formula	system	method	remark	result
hydroxylated monoclinic ZrO2(-111), with 4.5 bridging OH per nm²	Si atom (bonded to 2 H and 2 N, and to O of the surface) of intact adsorbed SiH2(NHtBu)2, coverage 0.75 per nm²	HSE06 ΔSCF on r2SCAN+rVV10 geometries	its lab check passed, but had no case like this; a bond of the surface opens	E_B(Si 2p3/2) (adsorbate-free surface E_vac = 0, calibrated to one experimental line) 105.97 eV
amorphous Ga-Zn oxide (Ga:Zn = 5:1)	O atom (bonded to 3 Ga; 3.27 Å from the defect) at interstitial H (charge -1; as H on metal; nearest metals Zn at 1.7 Å, Ga at 1.7 Å, Ga at 2.6 Å, Ga at 2.6 Å and Ga at 3.3 Å)	r2SCAN	not checked against measurements; a learned potential made the glass; usually not the lowest form at this charge; without the cell's charged background, about 0.2 eV higher per unit of positive charge; with the core hole its sign may differ	O 1s XPS binding energy shift (initial-state approximation) referenced to the mean of all O sites in the defect-free film 0.35 eV; initial-state ΔBE(O 1s) vs. the same atom without the defect -0.06 eV